According to ωB97M-V/SMD//B3LYP-D4 with no outer waters, [MoO$_{2}$(O$_{2}$)$_{2}$]2- in aqueous media (roughly pentagonal pyramidal, singlet, ligand bound by 4 O; ligand, in any protonation state: peroxide) has an intrinsic atomic orbital (IAO) charge of the Mo atom of 1.81 e, an avg. IAO charge on a bound O$_{2}$ ligand of -1.09 e and a mean intrinsic atomic orbital (IAO) charge per oxo group of -0.81 e. According to r2SCAN ΔSCF, an O atom (neighbours Ga at 1.90 Å (which has 4 O), In at 2.11 Å (5 O), In at 2.25 Å (6 O), In at 2.33 Å (6 O)) in amorphous In-Ga oxide (In:Ga = 3:1) (defect-free, quenched sample 3) (remark: not checked against measurements; a learned potential made the glass) has an O 1s core-level binding energy shift relative to the O average in the defect-free film of 0.49 eV. According to r2SCAN-D4//ωB97X-D3(BJ), the gas-phase dissociative electron attachment e⁻ + NEtMe → CH3CH2NCH2 + H⁻ (parent molecule: ethylmethylaminyl radical) (remark: not checked against measurements) has an E$_{th}$ (thermochemical, 0 K) of 0.99 eV. According to PBEsol + Boltzmann transport, Ni5Ga3 in Cmmm (with the a axis shorter than b) (remark: the same calculation in r2SCAN missed its lab check) has an a-axis electron mean free path at 295 K, ρλ/ρ$_{ph}$ of 9.66 nm, a phonon-limited electron mean free path at 295 K along the b axis, calculated as ρλ divided by the phonon-limited resistivity of 9.86 nm, an electron mean free path in the c direction at 295 K, as the ρλ product over the electron-phonon resistivity of 9.58 nm, a current-weighted electron MFP along a at 295 K of 11.0 nm, a current-weighted electron mean free path along the b axis at 295 K of 11.1 nm and a current-weighted electron MFP along c at 295 K of 10.5 nm. At the rev-vdW-DF2//r2SCAN+rVV10 level, the reaction WF5* + H2 → WHF4* + HF on methylated a-SiO$_{2}$ (SiOCH model, 2.8 Si-CH$_{3}$/nm², 1.4 OH/nm²) after the reaction O-H* + WF$_{6}$ → O-WF$_{5}$* + HF (1.45 nm² surface unit cell) (remark: not checked against measurements; one patch of a glass that a learned potential made; the slab may have a lower form) shows an E$_{a}$ from the adsorbed state of 1.78 eV, a ΔE‡ relative to the separated reactants of 1.68 eV, a final-state energy with products adsorbed, relative to reactants at infinite separation of 1.37 eV, an overall reaction energy, separated reactants to separated products of 1.61 eV and a by-product desorption energy of 0.24 eV. At the r2SCAN on r2SCAN+rVV10 geometries level, a C atom (bonded to O and W, and to 2 Si and Co of the surface) of intact adsorbed W(CO)6 on bare CoSi2(111), ending in a Si-Co-Si trilayer (coverage 0.91 per nm²) (remark: partly dissociated, with a bond stretched by over 18%; at best metastable, as a reacted form is lower) shows a ground-state partial charge on C from Bader analysis of -0.55 e, a Bader charge of C with the core hole (hole charge included) of -0.94 e and an adsorbate's uptake of Bader electrons in response to core ionisation (overstates the charge transfer) of 0.98. At the LDA on r2SCAN geometries level, the anion-centered coherent twin boundary (CTB) on (111) in HfC in Fm$\bar{3}$m (remark: not checked against measurements) shows a fault energy per unit area of 1994 mJ/m². According to PBEsol ΔSCF on r2SCAN+rVV10 geometries, a Br atom (bonded to Al) of intact adsorbed AlBr3 on bare Cu(111) (coverage 1.14 per nm²) (remark: not checked against measurements) has a Br 3d5/2 binding energy shift relative to Br bonded to Al in gas-phase AlBr$_{3}$ (work function of the adsorbate-free surface added) of -2.54 eV.